DFT results

When an iodine-for-chlorine substitution (next to 5 Ag and 1 Na) in NaAg₂Cl₃ (I4/mmm, tetragonal) (site fraction 1/15) is calculated with vdW-DF-cx (remark: doubtful: it includes the strain energy of another functional's geometry), the substitution energy is 0.39 eV.
When a niobium-for-selenium substitution in magnesium selenate (MgSeO₄) (I4̄, tetragonal) (site fraction 1/8) is calculated with r2SCAN (remark: doubtful), the substitution energy is -4.31 eV.
We ran LDA on a barium-for-cesium substitution in Cs₂Ge₃Te₅ (C2/m, monoclinic) (site fraction 1/6) and found that its substitution energy is -1.24 eV.
We ran HSE06 on Ge substituting for Cd in CdCN2 (R-3m) (1 in 16) and found that its substitution energy is 1.44 eV.
We ran r2SCAN+SOC on a hafnium-for-titanium substitution in Ti₈Co₂PdSb₄ (C2, monoclinic) (site fraction 1/16) (remark: doubtful: it includes the strain energy of another functional's geometry) and found that its substitution energy is 0.08 eV.
When a bromine-for-sulfur substitution (site 1 of 8) in HfZr₂SnS₈ (P3m1, trigonal) (site fraction 1/24) is calculated with revTPSS (remark: doubtful: it includes the strain energy of another functional's geometry), the substitution energy is 0.24 eV.
When a bismuth-for-tellurium substitution in a sheet of WSTe (site fraction 1/12) is calculated with HSE06 (remark: doubtful: it includes the strain energy of another functional's geometry), the substitution energy is 1.67 eV.
We ran AM05 on an iron-for-nickel substitution (next to 3 Ge and 3 Si) in Pt₄Ni₄Ge₅Si₃ (Cm, monoclinic) (site fraction 1/8) (remark: doubtful: it includes the strain energy of another functional's geometry) and found that its substitution energy is 0.00 eV.